formula, symmetry, system, functional, result
dicesium chromium tetrachloride (Cs2CrCl4), "Cmce, orthorhombic", -, r2SCAN+rVV10, ρ 3.53 g/cm^3; energy relative to the most stable decomposition products -14 meV per atom; cohesive energy 3.54 eV atom⁻¹
BeTlCl4, "P-3, trigonal", -, rev-vdW-DF2, ρ 4.14 g/cm^3; energy relative to the most stable decomposition products 27 meV per atom
silver tetrathiotungstate (Ag2WS4), "I-42m, tetragonal", -, DFT-HSE06, theoretical lowest direct bandgap 2.49 eV
Ba2GaTaO6, R-3m, -, DFT-HSE06, theoretical lowest direct bandgap 4.24 eV
Ta2Ni3, P4/mmm, -, DFT-r2SCAN, ρ 13.30 g/cm^3; energy relative to the most stable decomposition products 30 meV per atom; cohesive energy 6.25 eV atom⁻¹; electronic density of states at the Fermi level N(E_F) 0.47 per eV per atom
CoTbH3, "Pm-3m, cubic", -, DFT-PBE, E_form -0.43 eV atom⁻¹
W2BP, "Amm2, orthorhombic", spin-restricted, DFT-PBE, cell volume per atom 12.6 Å³/atom
Cu5Ca4O10, "C2/m, monoclinic", -, DFT-r2SCAN, ρ 4.54 g/cm^3; energy relative to the most stable decomposition products 16 meV per atom; cohesive energy 4.76 eV atom⁻¹; electronic density of states at the Fermi level N(E_F) 0.07 per eV per atom